compound, space group, case, theory, result
monoclinic Cu2SiTe3, Cm, ordered Cm structure, DFT-LDA, density of states within about 0.4 eV of the Fermi level 0.345 states/eV per atom
trigonal Pt4Cu5Al3, P3m1, -, GGA-PBEsol, density of states within about 0.4 eV of the Fermi level 0.337 states/eV per atom
triclinic Cu3AgAl3, P1, "P1-type order, 42% pairs of dissimilar atoms", r²SCAN+SOC, density of states within about 0.4 eV of the Fermi level 0.262 states/eV per atom
hexagonal YRu3AlSn, P-6m2, -, HSE, density of states within about 0.4 eV of the Fermi level 0.634 states/eV per atom
cubic NiPt3Si8, Pm-3m, +2.4% equibiaxial strain in (110), BLYP, density of states within about 0.4 eV of the Fermi level 0.338 states/eV per atom
Ti3C2As, P63/mmc, "-3% biaxial strain in the (10-10) plane, other dimensions held", r²SCAN, "density of states within about 0.4 eV of the Fermi level 0.378 states/eV per atom; mean in-plane stress, positive in tension -16.09 GPa"
monoclinic SnHg2Zn3Te6, C2, -, r²SCAN, density of states within about 0.4 eV of the Fermi level 0.245 states/eV per atom
ZrSeTe, P3m1, -, r²SCAN+D3(BJ), density of states within about 0.4 eV of the Fermi level 0.177 states/eV per atom; energy relative to the P21/m order -6.355 meV/atom